Calculations on WSnS$_2$Te$_2$ (#5) with PET-OMat-S (machine-learned potential) yield a minimum optical phonon frequency ω$_{min}$ at the Γ point (imaginary modes negative) of 22.54 cm⁻¹.

With DFT (LDA), we obtain for 1T-ZrTe$_2$ (#164) a minimum optical phonon frequency ω$_{min}$ at the Γ point (imaginary modes negative) of 103.8 cm⁻¹.

Calculations on FeNbO$_4$ (#65) with hybrid DFT (HSE06) (remark: not the ground state) yield a minimum optical phonon frequency ω$_{min}$ at the Γ point (imaginary modes negative) of -71.29 cm⁻¹.

With PET-OMat-S (machine-learned potential), we obtain for Al2NP (P3m1) (-0.8% biaxial strain in the (11-20) plane) a minimum optical phonon frequency ω$_{min}$ at the Γ point (imaginary modes negative) of 143.8 cm⁻¹.

With hybrid DFT (HSE06), we obtain for PtPdAgSb (#216) a minimum optical phonon frequency ω$_{min}$ at the Γ point (imaginary modes negative) of 97.18 cm⁻¹.

Calculations on PtAg (#166) (lattice fixed to that of PtPd) with DFT-PBEsol yield a minimum optical phonon frequency ω$_{min}$ at the Γ point (imaginary modes negative) of 99.13 cm⁻¹.

Calculations on In2Ge (C2/m) with HSEsol yield a minimum optical phonon frequency ω$_{min}$ at the Γ point (imaginary modes negative) of 26.65 cm⁻¹.

Calculations on CsRbOsO$_2$F$_4$ (#8) ((001) plane strained biaxially by +3%) with DFT-PBEsol yield a minimum optical phonon frequency ω$_{min}$ at the Γ point (imaginary modes negative) of 41.93 cm⁻¹.

With DFT-PBEsol, we obtain for InGa$_3$PSb$_3$ (#156) a minimum optical phonon frequency ω$_{min}$ at the Γ point (imaginary modes negative) of 29.65 cm⁻¹.

With HSE06+D3(BJ), we obtain for PtTe (#166) ((0001) plane strained biaxially by -1.6%) a minimum optical phonon frequency ω$_{min}$ at the Γ point (imaginary modes negative) of 101.2 cm⁻¹.

Calculations on Be$_2$Si$_2$Bi$_3$Sb (#5) with DFT (r2SCAN) yield a minimum optical phonon frequency ω$_{min}$ at the Γ point (imaginary modes negative) of 60.58 cm⁻¹.

With DFT-PBEsol, we obtain for LuScCu$_2$O$_2$Te$_2$ (#99) a minimum optical phonon frequency ω$_{min}$ at the Γ point (imaginary modes negative) of 48.57 cm⁻¹.

With DFT-PBEsol, we obtain for BeZn$_3$S$_4$ (#160) (+0.8% axial strain in the [1$\bar{1}$00] direction) a minimum optical phonon frequency ω$_{min}$ at the Γ point (imaginary modes negative) of 58.93 cm⁻¹, a ⟨ε$_∞$⟩ of 5.892 and an orientationally averaged refractive index in the long-wavelength limit of 2.427.

Calculations on Ga$_3$AlPSb$_3$ (#160) with MACE-MPA-0 (machine-learned potential) yield a minimum optical phonon frequency ω$_{min}$ at the Γ point (imaginary modes negative) of 39.10 cm⁻¹.

With DFT-PBEsol, we obtain for Sr$_2$NiCuSb$_2$ (#187) a minimum optical phonon frequency ω$_{min}$ at the Γ point (imaginary modes negative) of 63.18 cm⁻¹, a 300 K lattice-scattering resistivity in the basal plane of 17.08 μΩ-cm, an e-ph coupling constant of 0.202 and a 300 K electron mean free path of 10.15 nm.

With r2SCAN+D3(BJ), we obtain for rhombohedral KNbO$_3$ ((11$\bar{2}$0) plane strained biaxially by -1%) a minimum optical phonon frequency ω$_{min}$ at the Γ point (imaginary modes negative) of 149.3 cm⁻¹, a ⟨ε$_∞$⟩ of 5.058 and an orientationally averaged refractive index in the long-wavelength limit of 2.249. As measured, unstrained KNbO3 (Amm2) has an electronic permittivity of 4.5 (single crystal, at 1060 nm, square of refractive index at 1.06 um) and a refractive index of 2.33 (at 633 nm).

Calculations on Zr$_6$C$_5$ (#12) with DFT-PBEsol yield a minimum optical phonon frequency ω$_{min}$ at the Γ point (imaginary modes negative) of 185.1 cm⁻¹.

With hybrid DFT (HSE06), we obtain for BaIn$_2$ (#74) ((001) plane strained biaxially by -1.5%) a minimum optical phonon frequency ω$_{min}$ at the Γ point (imaginary modes negative) of 61.84 cm⁻¹.

With SOGGA11, we obtain for AlNbO$_4$ (#216) (lattice fixed to that of GaNbO$_4$) a minimum optical phonon frequency ω$_{min}$ at the Γ point (imaginary modes negative) of 136.3 cm⁻¹.

With DFT-PBEsol, we obtain for ordered MgS$_{0.5}$Se$_{0.5}$ (#166) a minimum optical phonon frequency ω$_{min}$ at the Γ point (imaginary modes negative) of 136.1 cm⁻¹, an isotropic average of the lattice thermal conductivity tensor at 300 K of 5.520 W/(m K), a c-axis lattice thermal conductivity at 300 K of 5.757 W/(m K) and an average lattice thermal conductivity of the isotopically pure crystal at 300 K of 5.683 W/(m K).

Calculations on Li2TlGaTe4 (I-4) with PET-OMat-S (machine-learned potential) yield a minimum optical phonon frequency ω$_{min}$ at the Γ point (imaginary modes negative) of 40.73 cm⁻¹.

Calculations on Hg3Sn2Se4Te (R3m) with PET-OMAD-S (machine-learned potential) yield a minimum optical phonon frequency ω$_{min}$ at the Γ point (imaginary modes negative) of -25.29 cm⁻¹.

Calculations on Li$_2$O (#225) (+1.5% axial strain in the [001] direction) with BEEF-vdW yield a minimum optical phonon frequency ω$_{min}$ at the Γ point (imaginary modes negative) of 440.2 cm⁻¹.

Calculations on Zr$_4$RhCu (#65) with DFT-PBEsol yield a minimum optical phonon frequency ω$_{min}$ at the Γ point (imaginary modes negative) of 73.76 cm⁻¹.